Computed values

formula  symmetry  theory  result
Rb3U2NpS6  C2/m  r²SCAN+rVV10  N_6d(E_F) of U in states/(eV·U atom) 0.045; N_5f(E_F) of U in states/(eV·U atom) 0.50; N_6d(E_F) of Np in states/(eV·Np atom) 0.042; N_5f(E_F) of Np in states/(eV·Np atom) 0.048; N_3p(E_F) of S in states/(eV·S atom) 0.018
Sc2IrPdAl4  Amm2  r2SCAN meta-GGA  N_3d(E_F) of Sc in states/(eV·Sc atom) 0.90; N_5d(E_F) of Ir in states/(eV·Ir atom) 0.35; N_4d(E_F) of Pd in states/(eV·Pd atom) 0.15; N_3p(E_F) of Al in states/(eV·Al atom) 0.37
Pd4GaSn2  P1  r2SCAN meta-GGA  N_4d(E_F) of Pd in states/(eV·Pd atom) 0.18; N_4s(E_F) of Ga in states/(eV·Ga atom) 0.076; N_4p(E_F) of Ga in states/(eV·Ga atom) 0.23; N_5s(E_F) of Sn in states/(eV·Sn atom) 0.077; N_5p(E_F) of Sn in states/(eV·Sn atom) 0.33
anti-NiAs-type NbN  -  r2SCAN meta-GGA  N_4d(E_F) of Nb in states/(eV·Nb atom) 0.28; N_2p(E_F) of N in states/(eV·N atom) 0.046
Ni3RhZn4  Pmmm  r2SCAN meta-GGA  N_3d(E_F) of Ni in states/(eV·Ni atom) 0.32; N_4d(E_F) of Rh in states/(eV·Rh atom) 0.24; N_3d(E_F) of Zn in states/(eV·Zn atom) 0.010
CaMn4Se8  R-3m  r2SCAN meta-GGA  N_3d(E_F) of Ca in states/(eV·Ca atom) 0.22; N_3d(E_F) of Mn in states/(eV·Mn atom) 0.50; N_4p(E_F) of Se in states/(eV·Se atom) 0.51
Sr2PtAlO6  P-1  r2SCAN meta-GGA  N_4d(E_F) of Sr in states/(eV·Sr atom) 0.069; N_5d(E_F) of Pt in states/(eV·Pt atom) 1.53; N_3p(E_F) of Al in states/(eV·Al atom) 0.009; N_2p(E_F) of O in states/(eV·O atom) 0.53
BaPt4Sn2  I4/mcm  r2SCAN meta-GGA  N_5d(E_F) of Ba in states/(eV·Ba atom) 0.35; N_5d(E_F) of Pt in states/(eV·Pt atom) 0.31; N_5s(E_F) of Sn in states/(eV·Sn atom) 0.082; N_5p(E_F) of Sn in states/(eV·Sn atom) 0.41